orthorhombic W5Ta (space group Cmmm, orthorhombic) by PBE → formation energy from the elements -0.04 eV per atom
Hf2ZrTiS8 (space group P2/m) by r2SCAN+rVV10 → formation energy from the elements -1.80 eV per atom
monoclinic PtNi3Si4 (space group Pm, monoclinic) by AM05 → formation energy from the elements -0.65 eV per atom
rhombohedral PbGe4Se3Te2 (space group R3m, rhombohedral) by PBEsol → formation energy from the elements -0.22 eV per atom
Hf2TaTiO8 (space group P-4m2) by MACE-MPA-0 (machine-learned potential) → formation energy from the elements -3.28 eV per atom
TaNbO5 (space group Pmc21) by PBE → formation energy from the elements -2.70 eV per atom
hexagonal AuMnP (space group P-62m, hexagonal) by WC (remark: doubtful: it includes the strain energy of another functional's geometry) → formation energy from the elements 0.14 eV per atom
monoclinic CoAgAlAs (space group Pm, monoclinic) by PBEsol (remark: doubtful: it includes the strain energy of another functional's geometry) → formation energy from the elements -0.07 eV per atom
cubic Mo3Ag (space group Pm-3m, cubic) by PET-OMat-S (machine-learned potential) → formation energy from the elements 0.41 eV per atom
trigonal W2Mo2S5Se3 (space group P3m1, trigonal) by r2SCAN+rVV10 (remark: doubtful: it includes the strain energy of another functional's geometry) → formation energy from the elements -0.86 eV per atom
orthorhombic CoCu3 (space group Pmmm, orthorhombic) by PBE → formation energy from the elements 0.13 eV per atom
orthorhombic Pb3HfTi2Se9 (space group Cmmm, orthorhombic) by SevenNet-l3i5 (machine-learned potential) → formation energy from the elements -0.71 eV per atom
ScMg2 (space group I41/amd) by PET-OMat-S (machine-learned potential) → formation energy from the elements 0.00 eV per atom
orthorhombic Ta2O5 (space group Pmmn, orthorhombic) by SevenNet-0+D3(BJ) (machine-learned potential) (remark: doubtful) → formation energy from the elements -2.87 eV per atom; vs experiment: Ta2O5 (phase not stated): formation enthalpy = -2090 kJ/mol, or -3.09 eV/atom (298 K)
tetragonal MnFe2Pt3 (space group P4/mmm, tetragonal) by PBEsol (remark: doubtful: it includes the strain energy of another functional's geometry) → formation energy from the elements -0.26 eV per atom
tetragonal Sr2TiMnO6 (space group P4/mmm, tetragonal) by PW91 (remark: not the ground state; doubtful: it includes the strain energy of another functional's geometry) → formation energy from the elements -2.89 eV per atom